{"formula": "HfZr3O", "sg": "R-3m", "case": "S substituting for O, 1 in 7", "xc": "HSE06", "near-Fermi-level density of states (DOS, window half-width ≈ 0.4 eV) [states/eV per atom]": 0.540}
{"formula": "MnCd4Se4Te", "sg": "No. 82", "xc": "GGA-PBEsol", "maximum local spin moment [Bohr magnetons]": 4.220}
{"formula": "Sn3Au2", "sg": "No. 194", "case": "(0001)-oriented surface, 13.1 Å thick layer", "xc": "r²SCAN", "nearest-neighbor distance averaged over all atoms [Å]": 2.818, "film thickness t from the outermost nuclear positions [Å]": 11.38, "separation of the closest pair of atoms [Å]": 2.752}
{"formula": "ilmenite-type ZnTiO3", "sg": "R-3", "case": "Ga substituting for Zn, 1 in 8", "xc": "vdW-DF2", "calculated largest gap near EF [eV]": 2.794, "calculated energy gap between occupied and unoccupied states [eV]": 0.073, "observed": "undoped ZnTiO3 (R-3): band gap 3.06 eV"}
{"formula": "ZrAg3NaSeS3", "sg": "No. 160", "xc": "MACE-MPA-0 (machine-learned potential)", "formation energy from the elements [eV atom⁻¹]": -0.74}
{"formula": "β-Y2Si2O7", "sg": "No. 12", "case": "Mo_Si defect, sublattice concentration 1/6", "xc": "vdW-DF-C09", "total spin moment per cell [Bohr magnetons]": 2, "maximum local spin moment [Bohr magnetons]": 1.434}
{"formula": "Mo4As3P", "sg": "No. 6", "case": "neutral As_i defect, 32-atom simulation cell", "xc": "r2SCAN+SOC", "near-Fermi-level density of states (DOS, window half-width ≈ 0.4 eV) [states/eV per atom]": 0.579}
{"formula": "InTi3", "sg": "No. 225", "xc": "v2-sregTM", "near-Fermi-level density of states (DOS, window half-width ≈ 0.2 eV) [states/eV per atom]": 1.107, "Fermi velocity averaged over the Fermi surface [10⁵ m/s]": 2.199, "spin polarization P close to the Fermi level [%]": -18.18, "maximum local spin moment [Bohr magnetons]": 1.115}
{"formula": "PdCr2Te4", "sg": "I41/amd", "case": "Ni substituting for Cr, 1 in 8", "xc": "GGA-PBEsol", "lattice parameter a [Å]": 7.808, "c-axis length [Å]": 11.04, "mean distance between the dopant and its 6 nearest neighbours [Å]": 2.594, "relative change in volume per atom [%]": -1.197}
{"formula": "Nb2VMo", "sg": "F-43m", "xc": "GGA-PBEsol", "near-Fermi-level density of states (DOS, window half-width ≈ 0.4 eV) [states/eV per atom]": 1.184}
{"formula": "In2Hf", "sg": "No. 141", "case": "(001)-oriented surface, 6.7 Å thick layer", "xc": "SevenNet-l3i5 (machine-learned potential)", "surface energy σ [J/m²]": 1.12}
{"formula": "Hf2MoPd", "sg": "P4/mmm", "xc": "r²SCAN", "average volume per atom [Å³/atom]": 18.1}
{"formula": "Fe2S3", "sg": "No. 167", "xc": "GGA-PBEsol", "formation energy from the elements [eV atom⁻¹]": -0.58}
{"formula": "In2PdZr", "sg": "No. 123", "xc": "r²SCAN", "lattice parameter a [Å]": 3.226, "c-axis length [Å]": 7.555}
{"formula": "In2Ag3AuNi6", "sg": "No. 156", "xc": "r2SCAN+SOC", "near-Fermi-level density of states (DOS, window half-width ≈ 0.4 eV) [states/eV per atom]": 0.982}
{"formula": "Ga2Ni2LaMg", "sg": "No. 164", "case": "(11-20)-oriented surface, 6.3 Å thick layer", "xc": "GGA-PBEsol", "near-Fermi-level density of states (DOS, window half-width ≈ 0.2 eV) [states/eV per atom]": 0.773}